Calculated properties

r²SCAN+U predicts that AgCr(PO4)2 (P-1) has a volume of 12.2 Å^3/atom.
r2SCAN predicts that rhombohedral Na4Mn3TaS8 (R-3m, #166) has a m(Ta) of 0.07 μ_B.
r²SCAN+rVV10 gives monoclinic C16H21BrO (P2_1, #4) an average C Bader charge of 0.05 e, an average H Bader charge of 0.02 e, an average O Bader charge of -1.16 e and an average Br Bader charge of -0.13 e.
r2SCAN predicts that monoclinic LaMgRu (C2/m, #12) has a La 5d projected DOS at the Fermi level (states/eV per La atom) of 0.45, a La 4f projected DOS at the Fermi level (states/eV per La atom) of 0.068 and a Ru 4d projected DOS at the Fermi level (states/eV per Ru atom) of 0.44.
r²SCAN+rVV10 gives hexagonal BaPtTe (P-6m2, #187) a ⟨V_Bader⟩(Ba) of 26.1 Å3, a ⟨V_Bader⟩(Pt) of 29.0 Å3 and a ⟨V_Bader⟩(Te) of 30.8 Å3.
r²SCAN shifted to the HSE06 gap predicts that triclinic LaTaON2 (lanthanum tantalum oxynitride) (P1, #1) has an index of refraction at 589 nm for light polarized 46° from the c-axis of 2.95, a RI at 589 nm (vibration direction 37° from a) of 3.09 and a refractive index at 589 nm in a direction 53° from the b axis of 3.12.
r2SCAN predicts that tetragonal Na2GeTeS4 (I-4, #82) has a principal component of the electric field gradient at the germanium site of -0.137 ×10²¹ V/m², a Ge-site field-gradient asymmetry parameter of 0.00, an abs(CQ) for Ge of 0.651 MHz, a highest NQR transition frequency for Ge of 0.109 MHz, a principal component of the electric field gradient at the tellurium site of -131 ×10²¹ V/m² and a Te-site field-gradient asymmetry parameter of 0.00.
r²SCAN+rVV10 gives monoclinic PbTcBr6 (C2/m, #12) a formation energy per atom of -0.70 eV per atom.